First-principles data

When Sc6AlN7 (I4/mmm) is calculated with MACE-MPA-0 (machine-learned potential), the bulk modulus is 197 GPa.

We ran DFT-PBEsol on Ag substituting for Mg in antifluorite Mg2Ge (Fm-3m) (1 in 16) (remark: doubtful: the moment doesn't fit the electron count, so bands are partly filled on this k-mesh) and found that its total spin magnetic moment of the cell is 0.679 Bohr magnetons and its max. atomic spin moment m$_{s}$ is 0.025 Bohr magnetons.

When the (10$\bar{1}$0) facet of trigonal indium aluminum arsenide In$_{5}$AlAs$_{6}$ (P31m, No. 157) (6.4 Å film) is calculated with N12-SX, the calculated direct band gap is 1.917 eV.

We ran r2SCAN+SOC on tetragonal Ge$_{3}$Pd$_{4}$SiSr$_{2}$ (P$\bar{4}$m2, No. 115) and found that its near-Fermi-level density of states (DOS, window half-width ≈ 0.4 eV) is 0.479 states/eV per atom.

When the (010) facet of monoclinic intermetallic Ag$_{2}$Al (Cm, No. 8) (7.3 Å film) is calculated with DFT-r2SCAN, the surface energy is 1.06 J/m2.

When Rb3K3Cd6As5P (P31m) is calculated with LAK (remark: doubtful: it includes the strain energy of another functional's geometry), the excess enthalpy over a mechanical mixture of P$\bar{3}$m1 RbKCd$_{2}$P$_{2}$ and P$\bar{3}$m1 RbKCd$_{2}$As$_{2}$ is 0.940 meV atom⁻¹.

When rhombohedral Cd$_{3}$Mg$_{2}$S$_{3}$Te$_{2}$ (R3m, No. 160) is calculated with DFT-HSE06, the formation energy from the elements is -0.90 eV per atom.

We ran PBEsol+DMFT on hexagonal chromium tungsten molybdenum nitride Cr$_{2}$WMoN$_{4}$ (P$\bar{6}$m2, No. 187) and found that its calculated E$_{g}$ is 0.00 eV.